Q: What does rev-vdW-DF2 give for subsurface interstitial O under the Ni-terminated δ-Ni2Si(100) surface (axes b < a < c, 1.9 O atoms/nm², most stable site up to 2.15 Å deep) (remark: this method missed its lab check on pure metals; the clean slab may be magnetic; a whole plane shifted sideways, so it may depend on the slab's size)?
A: The absorption energy (O taken from gaseous H2O minus H2, negative if exothermic) is 1.96 eV.

Task: estimate the rev-vdW-DF2 result for subsurface C_i at the Si/Ti-terminated C54-TiSi₂(131) surface (a < b < c setting, C coverage 1.4 nm⁻², lowest-energy site at 2.15–4.3 Å depth) (remark: this method missed its lab check on pure metals).
Answer: absorption energy (C taken from gaseous CH4 minus 2 H2, negative if exothermic) 2.76 eV and energy relative to C on the surface 1.04 eV

Q: What does BEEF-vdW on rescaled rev-vdW-DF2 geometries give for subsurface interstitial C in the ferromagnetic Co(0001) slab (C areal density 2.1 nm⁻², energetically preferred site between 2.15 and 4.3 Å deep) (remark: the same calculation in rev-vdW-DF2 missed its lab check on pure metals)?
A: The absorption energy (C taken from gaseous CH4 minus 2 H2, negative if exothermic) is 2.22 eV and the energy relative to C on the surface is 0.08 eV.

Q: What does RPBE on rescaled rev-vdW-DF2 geometries give for Si-terminated hexagonal MoSi₂(10-11) slab with Cl in a subsurface interstitial position (Cl areal density 1.4 nm⁻², energetically preferred site between 2.15 and 4.3 Å deep) (remark: the same calculation in rev-vdW-DF2 missed its lab check on pure metals; metastable, as a structure with a displaced host atom lies over 1 eV lower)?
A: The absorption energy (Cl taken from gaseous HCl minus ½ H2, negative if exothermic) is 8.23 eV and the energy relative to Cl on the surface is 9.05 eV.

Task: estimate the rev-vdW-DF2 result for sulfur interstitial in the subsurface region of ZrSi₂(021) (Si-terminated) (axes c < a < b, 1.6 S atoms/nm², most stable site 2.58–5.16 Å below the surface) (remark: this method missed its lab check on pure metals; metastable, as a structure with a displaced host atom lies over 1 eV lower).
Answer: absorption energy (S taken from gaseous H2S minus H2, negative if exothermic) 4.02 eV and energy relative to S on the surface 6.20 eV

Task: estimate the BEEF-vdW on rescaled rev-vdW-DF2 geometries result for subsurface interstitial B under the Al-terminated γ-TiAl(110) surface (indices of the four-atom cell, 1.5 B atoms/nm², most stable site up to 2.15 Å deep) (remark: the same calculation in rev-vdW-DF2 missed its lab check on pure metals).
Answer: absorption energy (B taken from gaseous BH3 minus 3/2 H2, negative if exothermic) -0.82 eV and energy relative to B on the surface -0.62 eV

Task: estimate the BEEF-vdW on rescaled rev-vdW-DF2 geometries result for B absorbed interstitially just under the (110) surface of W (B areal density 1.8 nm⁻², energetically preferred site between 2.15 and 4.3 Å deep) (remark: the same calculation in rev-vdW-DF2 missed its lab check on pure metals).
Answer: absorption energy (B taken from gaseous BH3 minus 3/2 H2, negative if exothermic) 1.08 eV and energy relative to B on the surface 2.12 eV

Q: What does r²SCAN+rVV10 on rescaled rev-vdW-DF2 geometries give for a subsurface C interstitial in Ti₅Si₃(0001) (Si/Ti termination) (2.1 carbon atoms per nm², in the most stable of the sites lying up to 2.15 Å under the surface) (remark: the same calculation in rev-vdW-DF2 missed its lab check on pure metals; the slab may have a lower magnetic state)?
A: The absorption energy (C taken from gaseous CH4 minus 2 H2, negative if exothermic) is -1.34 eV and the energy relative to C on the surface is -2.36 eV.

Q: What does r²SCAN+rVV10 on rescaled rev-vdW-DF2 geometries give for subsurface interstitial O under the stepped Ir(211) surface (1.4 O atoms/nm², most stable site up to 2.15 Å deep) (remark: the same calculation in rev-vdW-DF2 missed its lab check on pure metals)?
A: The absorption energy (O taken from gaseous H2O minus H2, negative if exothermic) is 3.65 eV and the energy relative to O on the surface is 3.89 eV.

Q: What does BEEF-vdW on rescaled rev-vdW-DF2 geometries give for interstitially dissolved chlorine just under the stepped (10-15) face of ruthenium (Cl areal density 1.0 nm⁻², energetically preferred site between 2.15 and 4.3 Å deep) (remark: the same calculation in rev-vdW-DF2 missed its lab check on pure metals; metastable, as a structure with a displaced host atom lies over 1 eV lower)?
A: The absorption energy (Cl taken from gaseous HCl minus ½ H2, negative if exothermic) is 7.00 eV and the energy relative to Cl on the surface is 8.82 eV.

Q: What does BEEF-vdW on rescaled rev-vdW-DF2 geometries give for hydrogen interstitial in the subsurface region of Al₃Ti(110) (Al-terminated) (H areal density 1.4 nm⁻², energetically preferred site between 2.15 and 5 Å deep) (remark: the same calculation in rev-vdW-DF2 missed its lab check on pure metals)?
A: The absorption energy (H taken from gaseous ½ H2, negative if exothermic) is 0.28 eV and the energy relative to H on the surface is 0.28 eV.

Q: What does RPBE on rescaled rev-vdW-DF2 geometries give for subsurface interstitial P under the Sc-terminated ScSi(010) surface (axes c < a < b, 1.7 P atoms/nm², most stable site 2.15 to 4.3 Å deep) (remark: the same calculation in rev-vdW-DF2 missed its lab check on pure metals)?
A: The absorption energy (P taken from gaseous PH3 minus 3/2 H2, negative if exothermic) is 1.37 eV and the energy relative to P on the surface is 2.96 eV.

Q: What does RPBE on rescaled rev-vdW-DF2 geometries give for subsurface interstitial P under the Pd(100) surface (1.6 P atoms/nm², most stable site 2.15 to 4.3 Å deep) (remark: the same calculation in rev-vdW-DF2 missed its lab check on pure metals)?
A: The absorption energy (P taken from gaseous PH3 minus 3/2 H2, negative if exothermic) is -1.26 eV and the energy relative to P on the surface is 1.21 eV.

Q: What does RPBE on rescaled rev-vdW-DF2 geometries give for subsurface interstitial H under the Rh(110) surface (1.6 H atoms/nm², most stable site 2.15 to 4.3 Å deep)?
A: The absorption energy (H taken from gaseous ½ H2, negative if exothermic) is 0.42 eV.